DFT results

At the r2SCAN meta-GGA level, the (001) surface plane of NbNi2 (#139) (7.8 Å film) shows a DOS within ~0.2 eV of EF of 0.959 states/eV per atom.
At the r2SCAN meta-GGA level, the (11-20) surface plane of ScPdGa (#187) (8.7 Å film) shows a DOS within ~0.2 eV of EF of 0.646 states/eV per atom.
At the r2SCAN meta-GGA level, the (110) surface plane of Ti5Rh4Pt (#123) (4.1 Å film) shows a DOS within ~0.2 eV of EF of 0.995 states/eV per atom.
According to HSE06 hybrid DFT, the (10-10) surface plane of La3Pt2CuIn3 (#189) (13.3 Å film) has a DOS within ~0.2 eV of EF of 0.561 states/eV per atom.
According to vdW-DF2, the (10-11) surface of ZrTi6Sb6 (P6/mmm) (4.3 Å film) has a DOS within ~0.2 eV of EF of 0.999 states/eV per atom.
At the r2SCAN meta-GGA level, the (11-20) surface plane of YGaGe (#156) (4.1 Å film) shows a DOS within ~0.2 eV of EF of 0.510 states/eV per atom.
According to SCAN+rVV10, LaAu (#62) has a DOS within ~0.2 eV of EF of 0.758 states/eV per atom.
According to vdW-DF-cx, the (010) surface plane of Ti5TaN6 (#12) (13.5 Å film) has a DOS within ~0.2 eV of EF of 0.423 states/eV per atom.
According to DFT (PBEsol), the (110) surface of RuRhAlSi (F-43m) (6.2 Å film) has a DOS within ~0.2 eV of EF of 0.545 states/eV per atom.
According to r2SCAN meta-GGA, the (100) surface plane of Ti4Fe (#87) (10.6 Å film) has a DOS within ~0.2 eV of EF of 1.164 states/eV per atom.
According to AM05, the (100) surface of LaAuZn2In (I-4m2) (8.7 Å film) (remark: doubtful) has a DOS within ~0.2 eV of EF of 0.515 states/eV per atom.
According to DFT (PBEsol), the (10-10) surface plane of Li3NdBi2 (#164) (8.1 Å film) (remark: doubtful) has a DOS within ~0.2 eV of EF of 0.768 states/eV per atom and a spin polarization near the Fermi level of 72.73 %.